First-principles data

## ordered Hf$_{0.5}$Ti$_{0.5}$Se$_{2}$ (Pc, monoclinic)
GGA-PBEsol results
formation energy referenced to the Pca21 phases of HfSe$_{2}$ and TiSe$_{2}$: 11.02 meV atom⁻¹